[PBEsol] ZnTiO₃ (zinc metatitanate) (Cmc2₁), (110) surface, 11.8 Å film: valence band maximum below the vacuum level = 7.09 eV
[HSE06] LaAlO₃ (lanthanum aluminate) (C2/c), (001) surface, 11.3 Å film: valence band maximum below the vacuum level = 5.74 eV
[r2SCAN] Sc₂Te₃ (scandium(III) telluride) (R3̄), (112̄0) surface, 14.1 Å film: valence band maximum below the vacuum level = 5.72 eV
[PBEsol+D3] Be2SeTe (I-42d), (110) surface, 11.4 Å film: valence band maximum below the vacuum level = 5.59 eV
[r2SCAN] Pt4 S3 Se7 V1 (Cm), two-dimensional structure, 1 layer (remark: doubtful): valence band maximum below the vacuum level = 5.42 eV
[HSE06] CuF3, neutral F vacancy in a sheet, 32-atom cell (remark: doubtful): valence band maximum below the vacuum level = 9.91 eV
[r2SCAN] Al1 H1 Si1 Sr1 (P3m1), (112̄0) surface, 4.2 Å film: valence band maximum below the vacuum level = 3.83 eV
[PBEsol] Cl1 H1 O1 Sr1 (P6₃mc), (112̄0) surface, 6.2 Å film: valence band maximum below the vacuum level = 5.70 eV
[PBEsol] cesium nickel hydride Cs₂NiH₄ (I4/mmm), (100) surface, 15.2 Å film: valence band maximum below the vacuum level = 3.06 eV
[LDA] mercury zinc sulfide HgZnS₂, thin film exposing the (100) face, about 10 Å thick (on the ordered crystal's own axes): valence band maximum below the vacuum level = 5.98 eV
[PBEsol] rubidium sodium iodide RbNa₄I₅ (C2/m), (110) surface, 8.8 Å film: valence band maximum below the vacuum level = 5.84 eV
[r2SCAN+D3(BJ)-ATM] double perovskite Ca₂ScSbO₆, (010) surface, 11.3 Å film: valence band maximum below the vacuum level = 6.42 eV
[HSE06] As2 Ga2 In3 Sb3 (I4̄m2), (100) surface, 4.4 Å film: valence band maximum below the vacuum level = 4.98 eV
[LDA] Bi₂S₃ (bismuth sulfide) (R3̄c), (0001) surface, 12.4 Å film: valence band maximum below the vacuum level = 4.97 eV
[r2SCAN+D3(BJ)-ATM] calcium indium germanide CaIn₂Ge₂ (P3̄m1), (112̄0) surface, 4.4 Å film: valence band maximum below the vacuum level = 4.45 eV
[vdW-DF] magnesium manganese chloride Mg₂MnCl₆, neutral antisite manganese on the magnesium sublattice in a sheet, 27-atom cell: valence band maximum below the vacuum level = 6.54 eV
[PBEsol] lanthanum gold sulfide LaAuS₂ (R3̄m), (101̄0) surface, 7.7 Å film: valence band maximum below the vacuum level = 4.41 eV
[MGGAC] rubidium potassium sulfide RbKS (Pnma), (001) surface, 9.4 Å film: valence band maximum below the vacuum level = 3.05 eV
[r2SCAN] AgZnInSe3 (Cm), (010) surface, 6.2 Å film: valence band maximum below the vacuum level = 5.72 eV
[PBEsol] KIO2F2 (Pca21), (100) surface, 12.4 Å film: valence band maximum below the vacuum level = 6.29 eV
[HISS] As5 B4 Ga1 (Imm2), (100) surface, 5.2 Å film: valence band maximum below the vacuum level = 6.04 eV
[PBEsol] titanium vanadium oxide TiVO₄ (P2₁/m), (010) surface, 7.3 Å film: valence band maximum below the vacuum level = 5.19 eV
[HSE06] ZrO2, (110) film, about 7 Å thick: valence band maximum below the vacuum level = 6.74 eV
[HSE03] tin zinc oxide SnZnO₂ (Pm), (010) surface, 5.1 Å film: valence band maximum below the vacuum level = 5.34 eV
[vdW-DF2] Ge1 Si1 Sn2 (P2₁/m), (010) surface, 8.6 Å film, hydrogen-capped: valence band maximum below the vacuum level = 4.97 eV
[HISS] Ga6 S1 Se5, tellurium atom occupying a selenium lattice site (site 4 of 5) in a sheet, 1 in 15 (remark: doubtful): valence band maximum below the vacuum level = 6.59 eV
[r2SCAN] Al2 Ga3 P3 Sb2 (Imm2), (100) surface, 6.1 Å film: valence band maximum below the vacuum level = 5.39 eV
[r2SCAN] titanium tin sulfide TiSnS₄ (P2₁/c), (010) surface, 9.2 Å film: valence band maximum below the vacuum level = 5.51 eV
[r2SCAN] V2MnBr6 (C2/m), sheet, 1 layer (remark: not the ground state): valence band maximum below the vacuum level = 5.28 eV
[GAM] KPF6 (R-3), (11-20) surface, 11.0 Å film: valence band maximum below the vacuum level = 9.15 eV
[HSE06] BaMoO₄ (barium molybdate) (P2₁/m), (001) surface, 7.5 Å film: valence band maximum below the vacuum level = 6.92 eV
[HISS] Cu2CdGeSe4 (Pmn21), (010) surface, 13.7 Å film: valence band maximum below the vacuum level = 5.86 eV